F6 Mg1 Sn2 (Pnnm) by r²SCAN -> volume 16.2 Å3/atom
AgNiF4 (P21/c) by HSE06 -> formation enthalpy -1.80 eV per atom
Cr1 Gd1 Ru4 Si3 (P4/nmm) by r²SCAN -> bulk modulus K 183 GPa
F4 Mg1 Mn1 (I41md) by r2SCAN+U -> density 3.58 g cm⁻³, energy above the lowest-energy combination of other phases 11 meV/atom